Calculations on a Ca11CdW2O12F12(110) slab (space group P1) with r2SCAN+rVV10 yield a surface energy γ of 0.87 J m-2.

Calculations on delafossite silver iron oxide (space group R-3m) with r²SCAN yield a formation enthalpy of -1.12 eV atom⁻¹.

With HSE06+D3, we obtain for Mg2TiSnAs4 (space group I-42m) a magnetic moment per atom of 0.00 μB/atom.

With r2SCAN+rVV10, we obtain for ZnBe3Te4 (space group P63mc) a formation enthalpy of -0.46 eV atom⁻¹.